* Mo at the Σ9 (221)[1-10] symmetric tilt grain boundary in fcc Ir, substituting for Ir, 2.25 solute atoms per nm²: r²SCAN shortest Mo-Ir distance 2.64 Å, Bader charge of the Mo solute 1.25 e, expansion normal to the boundary, relative to the clean one 0.01 Å